| Crystal | Case | Functional | Remark | Result |
|---|---|---|---|---|
| Al(N(CH3)2)2I* on D0₂₃-ZrAl3(110) (Al-terminated) | - | r²SCAN+rVV10//rev-vdW-DF2 | the same calculation in rev-vdW-DF2 missed its lab check on binding energies; some starts fell apart, so it may be short-lived | harmonic free energy of adsorption at 10 Pa and 200 °C -1.64 eV; harmonic free energy of adsorption at 10 Pa and 300 °C -1.31 eV; harmonic free energy of adsorption at 10 Pa and 400 °C -0.99 eV |
| adsorbed Al(acac)I2 on the aluminum-terminated (100) face of NiAl | acac: acetylacetonate | optB88-vdW//rev-vdW-DF2 | the same calculation in rev-vdW-DF2 missed its lab check on binding energies | harmonic free energy of adsorption at 10 Pa and 200 °C -2.38 eV; harmonic free energy of adsorption at 10 Pa and 300 °C -2.06 eV; harmonic free energy of adsorption at 10 Pa and 400 °C -1.75 eV |
| AlH2(iPr-amd) adsorbed on Co(0001) | iPr-amd: N,N'-diisopropylacetamidinate | r²SCAN+rVV10//rev-vdW-DF2 | the same calculation in rev-vdW-DF2 missed its lab check on binding energies | harmonic free energy of adsorption at 10 Pa and 400 °C -0.23 eV |
| Ni(CO)4 on the Al-terminated (10-11) surface of Ni2Al3 | - | optB88-vdW//rev-vdW-DF2 | the same calculation in rev-vdW-DF2 missed its lab check on binding energies | harmonic free energy of adsorption at 10 Pa and 200 °C -0.89 eV; harmonic free energy of adsorption at 10 Pa and 300 °C -0.58 eV; harmonic free energy of adsorption at 10 Pa and 400 °C -0.27 eV |
| C2H2/ZrSi2(021) (c < a < b setting, Si-terminated) | - | r²SCAN+rVV10//rev-vdW-DF2 | the same calculation in rev-vdW-DF2 missed its lab check on binding energies | harmonic free energy of adsorption at 10 Pa and 200 °C -1.47 eV; harmonic free energy of adsorption at 10 Pa and 300 °C -1.21 eV; harmonic free energy of adsorption at 10 Pa and 400 °C -0.95 eV |
| PtF3(ads) on Pt(111) | - | optB88-vdW//rev-vdW-DF2 | the same calculation in rev-vdW-DF2 missed its lab check on binding energies | harmonic free energy of adsorption at 10 Pa and 200 °C -2.07 eV; harmonic free energy of adsorption at 10 Pa and 300 °C -1.78 eV; harmonic free energy of adsorption at 10 Pa and 400 °C -1.50 eV |
| SiI4 on Si-terminated HfSi(210) (b < c < a setting) | - | rev-vdW-DF2 | this method missed its lab check on binding energies; an adsorbate has partly split; a pose with a barely broken bond is lower; some starts fell apart, so it may be short-lived | harmonic free energy of adsorption at 10 Pa and 200 °C -2.20 eV; harmonic free energy of adsorption at 10 Pa and 300 °C -1.95 eV; harmonic free energy of adsorption at 10 Pa and 400 °C -1.70 eV |
| CH3CH2CH2CH3 adsorbed on Co/Si-terminated CoSi2(110) | - | optB88-vdW//rev-vdW-DF2 | the same calculation in rev-vdW-DF2 missed its lab check on binding energies | harmonic free energy of adsorption at 10 Pa and 200 °C 0.59 eV; harmonic free energy of adsorption at 10 Pa and 300 °C 0.82 eV; harmonic free energy of adsorption at 10 Pa and 400 °C 1.04 eV |
| CH3CH2CH2CH3 adsorbed on Ir(100) | - | optB88-vdW//rev-vdW-DF2 | the same calculation in rev-vdW-DF2 missed its lab check on binding energies | harmonic free energy of adsorption at 10 Pa and 200 °C 0.45 eV; harmonic free energy of adsorption at 10 Pa and 300 °C 0.68 eV; harmonic free energy of adsorption at 10 Pa and 400 °C 0.91 eV |
| Al(CH3)ClF adsorbate on the Al/Ru-terminated RuAl(110) facet | - | RPBE//rev-vdW-DF2 | the same calculation in rev-vdW-DF2 missed its lab check on binding energies | harmonic free energy of adsorption at 10 Pa and 200 °C 0.34 eV; harmonic free energy of adsorption at 10 Pa and 300 °C 0.61 eV; harmonic free energy of adsorption at 10 Pa and 400 °C 0.87 eV |
| HfF3 adsorbed on Hf/N-terminated HfN(100) | - | RPBE//rev-vdW-DF2 | the same calculation in rev-vdW-DF2 missed its lab check on binding energies | harmonic free energy of adsorption at 10 Pa and 200 °C -1.21 eV; harmonic free energy of adsorption at 10 Pa and 300 °C -0.93 eV; harmonic free energy of adsorption at 10 Pa and 400 °C -0.65 eV |
| O2 surface species on C54-TiSi2(131) with Si and Ti in the outermost layer (axis lengths a < b < c) | - | optB88-vdW//rev-vdW-DF2 | the same calculation in rev-vdW-DF2 missed its lab check on binding energies; some starts fell apart, so it may be short-lived | harmonic free energy of adsorption at 10 Pa and 200 °C -2.06 eV; harmonic free energy of adsorption at 10 Pa and 300 °C -1.82 eV; harmonic free energy of adsorption at 10 Pa and 400 °C -1.57 eV |